Computed values

compound	symmetry	functional	result
HfNiPdPt	Pmmm	PBEsol	E_form -0.8 eV atom⁻¹
MgNSr2Zn	P4/mmm	LDA	average volume per atom 22 Å^3/atom